{"compound": "Rb2TaNbO6", "space_group": "Pmm2", "method": "LAK", "electron effective mass m* [m0]": 0.59}